Crystal; Symmetry; System; Theory; Seebeck coefficient at 300 K (doping 1e+18 per cm³) [μV/K]; Seebeck coefficient at 300 K (doping 1e+19 per cm³) [μV/K]; Seebeck coefficient at 300 K (doping 1e+20 per cm³) [μV/K]; Seebeck coefficient at 300 K (doping 1e+21 per cm³) [μV/K]
Ag₂ZnGeTe₄; I-4, #82; mobile electrons; HSE06+SOC; -338; -191; -77; -28